First-principles data

Lu2TaAsO8 [Cm, No. 8] by revPBE => calculated band gap 2.22 eV
GaAlNAs [R3m, No. 160] by PBEsol => formation energy -0.26 eV/atom
ordered Si0.5Ge0.5 [Pm, No. 6] by r2SCAN => calculated widest gap near the Fermi level 0.548 eV, calculated gap between filled and empty levels 0.548 eV [lab value: Si0.5Ge0.5 (alloy, amorphous): optical gap = 1.45 eV (film, hydrogenated a-Si,Ge:H, about 50 at.% Ge, glow discharge, Tauc plot)]
SnSi2Ge3 [P3m1], Bi substituting for Sn, 1 in 4 by r2SCAN (remark: doubtful: it includes the strain energy of another functional's geometry) => substitution energy 1.12 eV
In6Ga4Al2As9N3 [P3m1, No. 156] by r2SCAN => density of states within about 0.4 eV of the Fermi level 0.086 states/eV per atom
GeSi4C [P3m1, No. 156], substitutional As on the Ge site, sublattice concentration 1/4 by PBEsol => substitution energy 0.96 eV
BaFe2P2O8(100) [P-1, No. 2], 8.1 Å thick by PBE => magnetic moment 0.62 μB/atom
TiSn3S4Se4 [C2/m, No. 12], neutral Se-on-Sn antisite defect (next to 2 S and 4 Se), supercell size: 24 atoms by r2SCAN (remark: doubtful: the average over energy may be far from the value at the Fermi level itself, and can even change the other way) => density of states within about 0.4 eV of the Fermi level 0.116 states/eV per atom
AlInB6N8 [Cm, No. 8] by PBEsol => electron effective mass 0.61 m_e
Hf2As2BrI [Pmm2, No. 25], two-dimensional structure, 1L by LDA (remark: doubtful) => density of states within about 0.2 eV of the Fermi level 0.096 states/eV per atom
MgZnHf2O6 [R3] by PBE+U (remark: doubtful: it includes the strain energy of another functional's geometry) => energy of mixing from ZnHfO3 and MgHfO3 in the R3c structure 0.156 meV/atom
famatinite-type Cu3SbSe4, substitutional Si on the Sb site, sublattice concentration 1/4 by SCAN (remark: doubtful: it includes the strain energy of another functional's geometry) => substitution energy -0.99 eV
ordered Mg0.5Zn0.5O [Amm2, No. 38], neutral vacancy on the O sublattice (site 6 of 6), 24-atom simulation cell, with respect to the elemental phases by MACE-MPA-0 (machine-learned potential) => formation energy 6.58 eV
rock-salt PbSe [Fm-3m] by PBEsol (remark: doubtful: it includes the strain energy of another functional's geometry) => formation energy -0.53 eV/atom [lab value: formation enthalpy = -102.9 kJ/mol (298 K)]
TiZr2N3 [P-3m1, No. 164], neutral interstitial B atom, 24-atom simulation cell, with respect to the elemental phases by PET-MAD-S 1.6 (machine-learned potential) => formation energy 4.42 eV
AlHfN2F(11-20) [P-6m2, No. 187], 8.3 Å thick by PBE0@PBE => ionization potential 5.06 eV